Computed values

[HSE06] zinc molybdenum oxide (Zn₂MoO₅) (C2): mean distance from the Zn site to its 6 nearest neighbours = 2.202 Å